hexagonal InAlS₃ in P6₃/mmc, neutral missing In atom, 30-atom cell / DFT (PBEsol) (remark: doubtful: the moment doesn't fit the electron count, so bands are partly filled on this k-mesh) / net spin moment of the cell: 1.677 μB / largest spin moment on one atom: 0.183 μB
ZrSn₄S₁₀, P at the S position (site 2 of 5) in a sheet, 1 in 20 / TM / net spin moment of the cell: 1 μB / largest spin moment on one atom: 0.298 μB
monoclinic Mg₂Zn₃S₄Se in Cm, neutral missing Zn atom (next to 4 S), 30-atom cell / SOGGA11 (remark: doubtful: the moment doesn't fit the electron count, so bands are partly filled on this k-mesh) / net spin moment of the cell: 0.657 μB / largest spin moment on one atom: 0.122 μB
trigonal CaRu₂O₆ in P-31m, neutral antisite Ca on the Ru sublattice, 27-atom cell / r2SCAN meta-GGA / net spin moment of the cell: 0.000 μB
hexagonal Nb₂CoNi₃ in P6₃/mmc, Ru at the Co position, 1 in 6 / optPBE-vdW (remark: doubtful) / net spin moment of the cell: 3.652 μB
monoclinic RbVOBr₄ in C2, neutral Br interstitial, 28-atom cell / r2SCAN+D3(BJ) / net spin moment of the cell: 1 μB
triclinic CrVP₂O₈F₂ in P-1, neutral missing F atom, 28-atom cell / r2SCAN+rVV10 / net spin moment of the cell: 7 μB / largest spin moment on one atom: 2.476 μB
monoclinic In₃Al₂NP₄ in Cm, neutral In interstitial, 30-atom cell / r2SCAN meta-GGA / net spin moment of the cell: 1 μB